Computed values

## intermetallic Zr$_{2}$Rh$_{5}$Ga [P4/mmm, tetragonal]
r2SCAN results
compression modulus: 213 GPa

## (NH4)2(H3PO4)(SO4) [Pc]
r²SCAN+rVV10 results
shear elastic modulus: 11 GPa
Young's modulus of elasticity: 29 GPa

## Na2UO4 [Pbca]
r2SCAN results
total magnetic moment per atom: 0.00 μB per atom

## Rb2Ba2O3 [R-3m]
HSE06 results
theoretical minimum vertical gap between the valence and conduction bands: 2.09 eV

## intermetallic ScTi$_{2}$Al$_{5}$ [I4/mmm, tetragonal]
r2SCAN results
V/N: 16.6 A^3/atom

## titanium zinc oxide Ti$_{3}$ZnO [Pm$\bar{3}$m, cubic]
r2SCAN results
ρ: 5.47 g/cm3
ΔE vs. competing phases: 66 meV atom⁻¹
cohesive energy: 4.91 eV atom⁻¹
total DOS at the Fermi energy: 0.40 per eV per atom

## Ag$_{2}$ZrTeO$_{6}$ [R$\bar{3}$, rhombohedral]
r2SCAN results
V/N: 12.3 A^3/atom

## potassium chromium vanadium oxide KCrV$_{2}$O$_{7}$ [P2/c, monoclinic]
HSE06 results
formation energy from the elements: -2.38 eV atom⁻¹